DFT results

Crystal	Symmetry	System	Functional	Remark	Surface energy [J/m^2]
WTi4C5	No. 87	(310) surface plane	r²SCAN	-	1.60
PtGa3N20O56	No. 5	(001) surface plane	r2SCAN+rVV10	perhaps lowered by a distortion	0.20
IrY2O6	No. 19	(001) surface plane	r²SCAN	-	1.28
CaCu2S2	P-3m1	(10-12) surface	r²SCAN	-	0.48